{"compound": "tetragonal Zr5RuCo4", "space_group": "No. 123", "method": "PBEsol", "net magnetic moment μ [μB/atom]": 0.00}
{"compound": "tetragonal IrCoPtAl", "space_group": "No. 99", "method": "HISS", "net magnetic moment μ [μB/atom]": 0.64}